WTaGe$_2$Si$_2$ (P4mm, no. 99) | MACE-MPA-0 (machine-learned potential) | bulk modulus: 175 GPa
Cd$_2$ZnS$_3$ (I$\bar{4}$m2, no. 119) | PBE | shear modulus (Hill average): 20.96 GPa | Young's modulus (Hill average): 56.16 GPa | elastic constant C11: 91.98 GPa | elastic constant C12: 31.17 GPa | elastic constant C13: 50.38 GPa
In$_2$AlN$_3$ (P$\bar{3}$m1, no. 164) | PET-OMat-S (machine-learned potential) | shear modulus (Hill average): 104.7 GPa | Young's modulus (Hill average): 262.7 GPa | elastic constant C11: 326.9 GPa | elastic constant C12: 125.8 GPa | elastic constant C13: 75.35 GPa | elastic constant C33: 398.2 GPa
Cd2Be2S3Te (P3m1) | MACE-MPA-0 (machine-learned potential) | elastic constant C11: 62.83 GPa | elastic constant C12: 36.73 GPa | elastic constant C13: 48.34 GPa | elastic constant C33: 138.9 GPa | elastic constant C44: -1.67 GPa
Al$_2$CS (R3m, no. 160) | r²SCAN | mean electron effective mass: 0.33 m_e
SrCaSn$_2$O$_6$ (P4/mmm, no. 123) | PBE | mean electron effective mass: 0.19 m_e
Sc$_4$YN$_5$ (R$\bar{3}$m, no. 166) | PET-MAD-S 1.6 (machine-learned potential) | shear modulus (Hill average): 153.8 GPa | Young's modulus (Hill average): 359.4 GPa | elastic constant C11: 380.4 GPa | elastic constant C12: 81.23 GPa | elastic constant C13: 75.68 GPa | elastic constant C33: 401.2 GPa
CdSn2ZnO4 (Pmm2), at 3 GPa | r2SCAN+D3(BJ) | volume: 15.3 Å³/atom